| Compound | Case | Method | Remark | Infrared intensity (per cell, field normal to the surface) [km/mol] |
|---|---|---|---|---|
| alpha-cristobalite SiO₂ (101) surface carrying 4.9 × 10¹⁴ single silanols/cm² | band of the Si-O stretch of O bonded to Hf and Si (mixed with the Hf-O stretch of O bonded to Hf and Si; one mode per cell) at the reacting site after the step O-H* + Hf(MeCp)2Me(OMe) → O-Hf(MeCp)Me(OMe)* + MeCpH, cell covering 1.6 square nanometres | rev-vdW-DF2 | not checked against measurements; the product may have lower forms | 390 |